| formula | space group | case | method | result |
|---|---|---|---|---|
| In2Ga2AsSbP2 | Pm | - | HSE06 | a-axis length 6.816 Å; b lattice parameter 4.171 Å; c-axis length 7.218 Å; mass per unit volume 5.080 g/cm3; average nearest-neighbor distance 2.466 Å; lattice angle β of the conventional cell 90.17 ° |
| trigonal Zn$_2$OSe | P3m1 | under 1 GPa | r2SCAN | a-axis length 3.611 Å; c-axis length 5.920 Å; mass per unit volume 5.606 g/cm3; average nearest-neighbor distance 2.092 Å; first-shell ⟨d⟩ at the Zn site 2.087 Å |
| tetragonal Ti$_5$Ir$_3$ | P4/mmm | - | r2SCAN | a-axis length 3.066 Å; c-axis length 12.89 Å; mass per unit volume 11.18 g/cm3; average nearest-neighbor distance 2.684 Å |
| tetragonal K$_4$IClBr$_2$ | I$\bar{4}$ | +1.5% (001) biaxial strain | PBEsol | a-axis length 7.560 Å; c-axis length 13.74 Å; mass per unit volume 2.024 g/cm3; average nearest-neighbor distance 3.102 Å; shortest Br–X distance (X in the first shell) 3.149 Å; d$_{max}$ from Br to its first coordination shell 3.181 Å |